At the HSE06 level, rhombohedral CuAgF$_6$ [R$\bar{3}$, No. 148] (ε$_{biax}$ = +1.2% in the (11$\bar{2}$0) plane) shows a lattice constant c of 13.73 Å, a density of 4.503 g/cm³, a mean distance to the nearest neighbour of 1.901 Å, a shortest distance from F to its first shell of neighbours of 1.877 Å, a longest distance from F to its first shell of neighbours of 2.057 Å and a strain normal to the (11-20) plane of -0.382 %.